Calculations on Au3AsSe4 (space group P-43m) (in the unit cell of Ag3AsSe4) with DFT-r2SCAN yield an average distance from each atom to its closest neighbor of 2.549 Å and an average of the 4 shortest interatomic distances from the Au site of 2.585 Å.